Simulation summary

We ran LAK on r2SCAN geometries on a Zn atom (bonded to 4 O; 3.00 Å from the defect) at interstitial H (charge -1; as H on metal; nearest metals Ga at 1.6 Å, Ga at 2.7 Å, Zn at 3.0 Å, Zn at 3.0 Å and Ga at 3.1 Å) in amorphous Ga-Zn oxide (Ga:Zn = 2:1) (remark: such values missed their lab check; a learned potential made the glass; usually not the lowest form at this charge) and found that its ⁶⁷Zn NMR quadrupolar coupling parameter C_Q is 13.5 MHz. When ruthenium incorporated on the silicon sublattice in Si1 Ti1 [#62] (rich limits from the elemental reference phases or the onset of spontaneous vacancy formation, neglecting secondary compound phases) is calculated with r²SCAN (remark: not checked against measurements), the dissolution energy of Ru from bulk Ru (Ti-rich) is -0.05 eV and the dissolution energy of Ru from bulk Ru (Si-rich) is 1.56 eV. We ran r²SCAN on an O atom (bonded to 2 In and 2 Zn; 2.79 Å from the defect) at an O vacancy holding two H (charge +2; as one H on metal and a hydroxyl; the missing O was bonded to 2 In and 2 Zn; nearest metals Zn at 1.8 Å, In at 2.4 Å, In at 2.4 Å, Zn at 2.8 Å and Zn at 3.6 Å) in a-In-Zn-O (cation ratio In:Zn = 1:5) (remark: such values missed their lab check; a learned potential made the glass) and found that its NQCC C_Q for ¹⁷O is -3.28 MHz and its EFG asymmetry parameter η is 0.24. We ran r2SCAN+rVV10 on polar o-HfO<sub>2</sub> with 6.25% of the cations replaced by Ba and 3.12% of the O sites left vacant as compensation ((001)-oriented film at -2% epitaxial strain, biaxial, one Hf<sub>30</sub>Ba<sub>2</sub>O<sub>62</sub> special quasirandom structure, uniform switching through the Pbcm phase, oxygen ions passing through the cation planes) (remark: not checked against measurements) and found that its ΔE<sub>sw</sub> (switching barrier) is 127.4 meV per formula unit, its energy offset of the reversed-polarization state from the starting state, without dopant migration is 0.0 meV per formula unit and its spontaneous polarisation along c, taken as half the switched charge is 59.2 μC/cm².